We ran DFT-r2SCAN on the 121Sb Mössbauer parameters of Fe₃ZnSb₁₂ (No. 148) and found that its mean isomer shift δ with respect to InSb is -1.10 mm/s.
We ran r²SCAN+rVV10 on the 121Sb Mössbauer parameters of K₂Sb₄S₇ (No. 15) and found that its mean isomer shift δ with respect to InSb is -4.52 mm/s.